compound	symmetry	theory	remark	result
Ti2PtPdSi4	Pm	PET-MAD-S 1.6 (machine-learned potential)	without LO-TO splitting	highest optical phonon frequency at Γ 424 cm-1
BaPbSn2O6	Amm2	PBE	-	density ρ 7.831 g/cm3; mean nearest-neighbor separation 2.183 angstrom; lattice parameter along the a axis 8.297 angstrom; unit-cell edge length b 5.867 angstrom; c-axis lattice parameter 5.906 angstrom; Ba-site bond length averaged over the 12 nearest neighbours 2.945 angstrom